{"compound": "AgNbN₂", "space_group": "R3̄m", "system": "keeping the NaNbN₂ lattice", "method": "PW91", "calculated smallest direct gap [eV]": 0.935}
{"compound": "TaWSe₄", "space_group": "P6̄m2", "system": "uniaxial strain ∥ [112̄0]: +2%, transverse dimensions constant", "method": "PBE+D3(BJ)", "density of states within about 0.2 eV of the Fermi level [states/eV per atom]": 0.433, "energy relative to the unstrained cell [meV/atom]": 4.166, "uniaxial stress, positive in tension [GPa]": 3.281}
{"compound": "AlGa₂P₃", "space_group": "I4̄m2", "system": "(001) plane strained biaxially by +1%", "method": "PBEsol", "static dielectric constant": 12.1}
{"compound": "Bi2YAlO6", "space_group": "P4/mmm", "system": "on the lattice of Bi2ScAlO6", "method": "PBE", "mean distance to the nearest neighbour [Å]": 2.055, "mean distance from the Y site to its 6 nearest neighbours [Å]": 2.037}
{"compound": "Y₂AgGa", "space_group": "P4/mmm", "system": "under 6 GPa pressure", "method": "LAK", "density of states within about 0.2 eV of the Fermi level [states/eV per atom]": 0.545, "mean Fermi velocity [10⁵ m/s]": 4.223}
{"compound": "hexagonal CdS", "system": "[112̄0]–[0001] shear strain: +2.25%", "method": "MACE-MPA-0+D3(BJ) (machine-learned potential)", "lowest optical phonon at the zone centre (negative if imaginary) [cm⁻¹]": 32.78}
{"compound": "KCdWNbO₆", "space_group": "F4̄3m", "method": "LDA", "calculated band gap [eV]": 0.00}
{"compound": "InAlPAs", "space_group": "P3m1", "system": "+1% biaxial strain in the (0001) plane", "method": "PBEsol", "lattice constant a [Å]": 4.119, "lattice constant c [Å]": 6.661, "density [g/cm³]": 4.202, "mean distance to the nearest neighbour [Å]": 2.445, "shortest distance from In to its first shell of neighbours [Å]": 2.537, "longest distance from In to its first shell of neighbours [Å]": 2.638}